formula & system & theory & remark & result \\
\hline
H-terminated 4H-SiC(000-1) (one H per surface C atom) & etch step (*Si)3CH + HF(g) + H2O(g) → (*Si)3CF + H2(g) + H2O(g) (HF replacing H, with H2O as the proton's relay), 0.98 nm² slab model & r2SCAN+rVV10 & on the hexagonally stacked one of this polytype's two terraces & change in the cell's outward dipole (after the step, with any gaseous product gone, from the surface before the step) -0.23 e Å \\
Ge(100)-(2×1):H with one H per dimer atom & etch step (*Ge)2(*GeH)GeF + F2(g) → (*Ge)2GeF2 + *GeHF (F2 breaking the Ge-Ge dimer bond), 1.28 nm² slab model & r2SCAN+rVV10 & - & change in the cell's outward dipole (after the step, with any gaseous product gone, from the surface before the step) -0.09 e Å \\
α-cristobalite SiO2(101) with 4.9 single silanols per nm² & reaction O-GaMe2* + OH → O-GaMe(CH2)* + H2O (hydrogen abstraction by a radical; following O-H* + GaMe3 → O-GaMe2* + CH4; the grafted Ga is bonded to one O and one OH of the surface), 1.63 nm² cell & r2SCAN+rVV10 & the saddle may be that of another motion & change in the cell's outward dipole (at the transition state, from the surface before the step) -0.09 e Å \\
β-phase Si$_3$N$_4$(0001) at coverages of 6.0 NH$_2$ nm⁻² and 6.0 NH nm⁻² & reaction Ta-N-H* + BCl3 → Ta-N-BCl2* + HCl (next cycle's ligand exchange; following N-H* + TaCl5 → N-TaCl4* + HCl and then N-TaCl4* + NH3 → N-TaCl3(NH2)* + HCl and then N-TaCl3(NH2)* + NH3 → N-TaCl2(NH2)2* + HCl and then N-TaCl2(NH2)2* + NH3 → N-TaCl(NH2)3* + HCl and then N-TaCl(NH2)3* + NH3 → N-Ta(NH2)4* + HCl; the grafted Ta is bonded to one NH of the surface), lateral cell size 1.50 nm² & r2SCAN+rVV10 & - & change in the cell's outward dipole (after the step, with any gaseous product gone, from the surface before the step) -0.48 e Å \\